Calculated properties

At the DFT-PBEsol level, the Mg_Si substitutional defect at the (110) twin boundary of MnP-type NiSi (solute coverage of 1.47 nm⁻²) (remark: not checked against measurements) shows a segregation energy from the same sort of site in bulk NiSi (negative if bound) at the most stable site of -0.38 eV.